First-principles data

(101)-oriented α-cristobalite SiO2 with a single-silanol surface concentration of 4.9 × 10¹⁴ cm⁻², N atom (in C6H18N3Ta; bonded to 2 C and Ta; one of 3 alike) of the adsorbed product of the step O-Ta(NMe2)4* + H → O-Ta(NMe2)3* + HNMe2 (earlier: Ta(NMe2)5 binds at O-H and loses NMe2 as HNMe2), surface coverage 0.61 nm⁻² by PBEsol ΔSCF on r²SCAN+rVV10 geometries (remark: its lab check passed, but had no case like this; the product may have lower forms) => N 1s core ionization energy (relative to the vacuum level of the surface with no adsorbate, calibrated using one experimental peak) 403.93 eV